First-principles data

low quartz (SiO2), missing Si atom, charge -1, spin 1/2, about C1 symmetry, nucleus: O with 1 O at 1.44 Å and 1 Si at 1.64 Å, 2.62 Å from the atom with the most spin / r2SCAN on HSE06 geometries (remark: this charge is never the stable one) / quadrupolar coupling constant χ of oxygen-17: -15.5 MHz / Voronoi spin population of the atom: 0.085 electrons
wurtzite ZnO (P63mc), Cu on Zn's site next to interstitial H, charge +1, spin 1/2, about Cs symmetry, nucleus: O with 1 Cu at 1.90 Å and 3 Zn at 2.02 Å, 1.9 Å from the atom with the most spin / r2SCAN on HSE06 geometries / quadrupolar coupling constant χ of oxygen-17: -3.36 MHz / Voronoi spin population of the atom: 0.140 electrons
monoclinic HfO2, Al–F defect pair (Al_Hf–F_O), charge +1, spin 1/2, on the O site with 3 Hf at a mean 2.08 Å, about C1 symmetry, nucleus: O with 1 Al at 1.94 Å and 3 Hf at 2.23 to 2.67 Å, 2.4 Å from the atom with the most spin / r2SCAN on HSE06 geometries (remark: a lower, rearranged state exists) / quadrupolar coupling constant χ of oxygen-17: -3.18 MHz / Voronoi spin population of the atom: 0.191 electrons
α-Al2O3, C–vacancy defect pair (C_Al–v_Al), charge +3, spin 5/2, about C1 symmetry, nucleus: O with 3 Al at 1.86 to 1.94 Å, 4.12 Å from the atom with the most spin, mean of 2 alike / r2SCAN on HSE06 geometries / quadrupolar coupling constant χ of oxygen-17: -11.1 MHz / Voronoi spin population of the atom: 0.686 electrons
InGaZnO4 (#10), gallium–oxygen divacancy (v_Ga–v_O), Ga and Zn ordered in rows, charge 0, spin 1/2, on the O site with 2 Ga and 2 Zn at a mean 1.99 Å, about C1 symmetry, nucleus: O with 1 Ga at 1.88 Å and 1 Zn at 1.99 Å, with the most spin / r2SCAN on HSE06 geometries / quadrupolar coupling constant χ of oxygen-17: -10.8 MHz / Voronoi spin population of the atom: 0.690 electrons
rutile (TiO2), Al–vacancy defect pair (Al_Ti–v_O), charge +2, spin 1/2, about C1 symmetry, nucleus: O with 3 Ti at 1.89 to 2.01 Å, 2.8 Å from the atom with the most spin, mean of 2 alike / r2SCAN on HSE06 geometries / quadrupolar coupling constant χ of oxygen-17: 1.42 MHz / Voronoi spin population of the atom: 0.023 electrons